DFT-r2SCAN predicts that a 2D slab of PtSn<sub>3</sub>S<sub>2</sub>Se<sub>6</sub> has an enthalpy of mixing from the two-dimensional end members Pt<sub>2</sub>SSe<sub>3</sub> and Sn<sub>2</sub>SSe<sub>3</sub> of the same structure type of -8.288 meV atom⁻¹.

TPSS predicts that a 2D slab of PtSnSSe<sub>3</sub> (remark: doubtful: it includes the strain energy of another functional's geometry) has an enthalpy of mixing from the two-dimensional end members Pt<sub>2</sub>SSe<sub>3</sub> and Sn<sub>2</sub>SSe<sub>3</sub> of the same structure type of -10.3 meV atom⁻¹.

DFT (LDA) predicts that a 2D slab of Pt<sub>3</sub>SnS<sub>2</sub>Se<sub>6</sub> has an enthalpy of mixing from the two-dimensional end members Pt<sub>2</sub>SSe<sub>3</sub> and Sn<sub>2</sub>SSe<sub>3</sub> of the same structure type of -19.2 meV atom⁻¹.